* LiPbPO4 (space group Pna21): DFT (r2SCAN) m_e* 0.89 m_0
* C₁₃H₁₅BrF₄N₂ (space group Cc): r2SCAN+rVV10 m_e* 5.00 m_0
* Y₂TlLiS₄ (space group Cmcm): DFT (r2SCAN) m_e* 0.69 m_0
* NpU₃Tl₂O₁₂ (space group R-3m): DFT (r2SCAN) m_e* 17.00 m_0
* KSbF4 (space group Pmmn): DFT (r2SCAN) m_e* 4.00 m_0
* InBa₂TlO₅ (space group Ima2): DFT (r2SCAN) m_e* 0.29 m_0
* YAu2O4 (space group C2/c): DFT (r2SCAN) m_e* 3.30 m_0
* NH₄TiOF₃ (space group Pma2): r2SCAN+rVV10 m_e* 2.00 m_0
* RbNpSn2Br8 (space group P2/m): r2SCAN+rVV10 m_e* 2.20 m_0
* NiGeS (space group Pca2₁): DFT (r2SCAN) m_e* 0.91 m_0
* InPSe3S (space group P1): r2SCAN+rVV10 m_e* 0.91 m_0
* ZnSnO2 (space group C2/m): DFT (r2SCAN) m_e* 0.57 m_0
* Sn₂BaO₃ (space group Pnn2): DFT (r2SCAN) m_e* 0.47 m_0
* Rb2Li2GeO4 (space group P-1): DFT (r2SCAN) m_e* 0.45 m_0
* NaBiCd2Cl8 (space group P2/m): r2SCAN+rVV10 m_e* 0.65 m_0
* C₆H₇K₂NO₉S (space group P-1): r2SCAN+rVV10 m_e* 15.00 m_0
* V₂ZnCuO₇ (space group C2): DFT (r2SCAN) m_e* 3.40 m_0
* CsRbAu2ZrTe4 (space group P2): r2SCAN+rVV10 m_e* 0.61 m_0
* PuK₆Br₈ (space group R-3): r2SCAN+rVV10 m_e* 0.38 m_0
* alpha-nickel molybdate (space group C2/m): r2SCAN+U m_e* 6.10 m_0
* Mn₂Cm₃Sb₃O₁₄ (space group R-3m): r2SCAN+U m_e* 0.36 m_0
* Y2WO3(SeO3)3 (space group P-1): DFT (r2SCAN) m_e* 8.50 m_0
* LiInSnSe4 (space group I-4): r2SCAN+rVV10 m_e* 0.27 m_0
* La₅C₂I₉ (space group P-1): r2SCAN+rVV10 m_e* 3.10 m_0